Simulation summary

Cu2ZrTe3 in C2/m was studied in HSE06 + spin-orbit coupling, where its average electron effective mass equals 0.62 mₑ.

Within r2SCAN+rVV10, Tl4Sm3DyS8 in R-3m, no. 166 is found to have an average electron effective mass of 1.10 mₑ.

Within DFT-r2SCAN, NaSO2 in P2/c is found to have an average electron effective mass of 1.90 mₑ.

Within r2SCAN+U+rVV10, KTlMnCl4 in P21/m is found to have an average electron effective mass of 1.20 mₑ.

Within r2SCAN+rVV10, K2ZrTeS2 in Cmcm, no. 63 is found to have an average electron effective mass of 0.74 mₑ.

CdZn2(BO3)2 in P1 was studied in DFT-r2SCAN, where its average electron effective mass equals 0.42 mₑ.

Within r2SCAN+rVV10, C6H3Br3O2 in P2_12_12_1, no. 19 is found to have an average electron effective mass of 1.00 mₑ.

Cs3ReH8 in I-42m, no. 121 was studied in DFT-r2SCAN, where its average electron effective mass equals 1.30 mₑ.

Within r2SCAN+rVV10, AlTi4Te8 in F-43m, no. 216 is found to have an average electron effective mass of 1.00 mₑ.

CaMgF4 in Cmc2_1, no. 36 was studied in DFT-r2SCAN, where its average electron effective mass equals 0.66 mₑ.

Cs2TiI2Cl4 in I4/mmm, no. 139 was studied in r2SCAN+rVV10, where its average electron effective mass equals 3.30 mₑ.

Within r2SCAN+rVV10, BaSrZnAs2 in Cmc2_1, no. 36 is found to have an average electron effective mass of 0.26 mₑ.

Rb2Te in P63/mmc was studied in r2SCAN+rVV10, where its average electron effective mass equals 0.26 mₑ.

Within r2SCAN+rVV10, C8H12N2O4S2Zn in P2_1, no. 4 is found to have an average electron effective mass of 7.80 mₑ.

Within DFT-r2SCAN, NaLi2RhH6 in P-3m1, no. 164 is found to have an average electron effective mass of 0.56 mₑ.

C10H8N6O7 in P-1, no. 2 was studied in r2SCAN+rVV10, where its average electron effective mass equals 5.80 mₑ.

Ba2OTe in P4/nmm, no. 129 was studied in r2SCAN+rVV10, where its average electron effective mass equals 0.39 mₑ.

Sr2ScBi2 in Ibam was studied in r2SCAN+rVV10, where its average electron effective mass equals 0.36 mₑ.

Within r2SCAN+rVV10, RbGeH in P2_1/m, no. 11 is found to have an average electron effective mass of 0.19 mₑ.

ferroelectric colemanite (CaB3O4(OH)3·H2O) was studied in DFT-r2SCAN, where its average electron effective mass equals 0.58 mₑ.

Within r2SCAN+rVV10, TlCaPS4 in P2_1/m, no. 11 is found to have an average electron effective mass of 0.64 mₑ.

C2H4K2N8O2 in P21/c was studied in r2SCAN+rVV10, where its average electron effective mass equals 13.00 mₑ.

K5PaO5 in C2/m, no. 12 was studied in DFT-r2SCAN, where its average electron effective mass equals 0.87 mₑ.

Within DFT-r2SCAN, ordered Ga0.5Al0.5P in R3m, no. 160 is found to have an average electron effective mass of 0.37 mₑ.